* GeSi3O8 (P2/m), neutral O vacancy (site 3 of 4), 48-atom cell, from the pure elements: PBEsol (remark: doubtful) defect formation enthalpy ΔHf 6.61 eV
* manganese aluminum germanide, slab cut parallel to the (100) plane, ~8 Å thick, outermost Mn replaced by Fe: RPBE total magnetic moment per atom 0.74 μB/atom
* SnGeSSe (Pm), sheet, 1 layer: HSE06@PBE calculated energy gap 1.57 eV
* Mg6SbAs3 (R-3m): PET-OMat-S (machine-learned potential) V/N 25.3 A^3/atom
* trigonal Pt3S2Se4 (P-3m1), neutral S on the Se site (SSe) (site 2 of 2), 36 atoms per supercell: PBE+D3(BJ) mean radial shift ⟨Δr⟩ of the defect's first neighbours (negative if inward) -0.032 Å, largest displacement of a host atom 0.075 Å
* cubic Co4MoNb (F-43m): r2SCAN D(E) averaged from about 0.4 eV below to about 0.4 eV above EF 1.604 states/eV per atom
* tetragonal GeHfO8TiZr (I-4), Bi incorporated on the Hf sublattice (BiHf), 1 of 4 replaced: SevenNet-0 (machine-learned potential) substitution energy E_sub 7.94 eV
* Nowotny–Juza AsLiMg, neutral Li on the Mg site (LiMg), 48-atom supercell, referenced to the pure elements: r2SCAN defect formation enthalpy ΔHf 0.95 eV
* BN (P-6m2), neutral N vacancy (site 2 of 2), 36-atom cell, B-rich: r2SCAN+rVV10 defect formation enthalpy ΔHf 5.56 eV
* BiSbTe3 (P3m1), As substituting for Te (site 6 of 9), 11.1% As: r2SCAN+D3(BJ) calculated largest energy gap near the Fermi level 0.226 eV, calculated ε(lowest unoccupied) − ε(highest occupied) 0.000 eV
* tetragonal ordered Hf0.5Ti0.5N (P4/mmm), neutral missing Ti atom (VTi), 32 atoms per supercell: LDA D(E) averaged from about 0.4 eV below to about 0.4 eV above EF 0.381 states/eV per atom
* elemental potassium, slab cut parallel to the (001) plane, ~8 Å thick, outermost K replaced by Pb: PW91 work function Φ 4.31 eV
* α-GeTe (R3m), neutral Ge-on-Te antisite, under -1.6% of biaxial strain in the (0001) plane, 32-atom cell, Te-rich: PBEsol defect formation enthalpy ΔHf 1.38 eV
* rhombohedral CoRh (R-3m), (11-20) surface plane, d_slab = 3.9 Å: PBEsol surface energy per unit area 2.66 J/m²
* orthorhombic Al6TaTi (Cmmm), vanadium incorporated on the Ta sublattice, 1 of 4 replaced: PET-OMAD-S (machine-learned potential) substitution energy E_sub 0.27 eV
* monoclinic AuCl3Rb (C2/m): PBEsol+D3(BJ) calculated energy gap 0.78 eV
* monoclinic ordered Ge0.1Si0.9 (Cm), neutral missing Si atom (VSi) (site 8 of 9), 30 atoms per supercell: AM05 calculated ε(lowest unoccupied) − ε(highest occupied) 0.000 eV
* cubic rubidium silicofluoride (Fm-3m), (110) surface plane, d_slab = 6.1 Å: PBE calculated energy gap 6.41 eV
* Pb2SSe (R-3m): PBE formation enthalpy -0.56 eV per atom
* rock-salt HfC (Fm-3m): SCAN (remark: doubtful) D(E) averaged from about 0.4 eV below to about 0.4 eV above EF 0.123 states/eV per atom
* triclinic CN5Ti6 (P-1), O incorporated on the N sublattice (ON) (site 1 of 3), 1 of 10 replaced: PBEsol D(E) averaged from about 0.4 eV below to about 0.4 eV above EF 0.392 states/eV per atom
* Al2Ga2P3As (Amm2): PBEsol mean clamped-ion dielectric constant 9.906, direction-averaged n(0) 3.147
* α-quartz GeO2 (P3221), (0001) surface, 7.7 Å film: PBE nearest-neighbor distance averaged over all atoms 1.771 Å, distance between the top and bottom atomic planes of the slab 5.624 Å, smallest interatomic separation 1.742 Å
* ordered BiSbSe0.5Te2.5, neutral Te on the Bi site (TeBi) in a sheet, 20 atoms per supercell: r2SCAN+rVV10 (remark: doubtful: the moment doesn't fit the electron count, so bands are partly filled on this k-mesh) M_tot per cell 0.555 μ_B, maximum local spin moment 0.166 μ_B